Calculated properties

bare TiSi₂(001) in the C54 phase, tetrakis(dimethylamido)hafnium adsorbed on a full inhibitor layer of trimethoxy(propyl)silane (bound by Si(nPr)(OMe)3 → SiC5H13O2* + CH3O*; 1.3 per nm²), less one molecule per cell,, slab cell with a surface area of 1.57 nm² by r²SCAN+rVV10 (remark: the slab has a lower form) -> shortest distance from the molecule's Hf to the surface's Si 2.76 Å, shortest distance from the molecule's N to the surface's Ti 2.12 Å, height of the precursor's Hf above the undisturbed layer's top heavy atom -1.3 Å, net Bader charge of the adsorbed molecule -0.36 e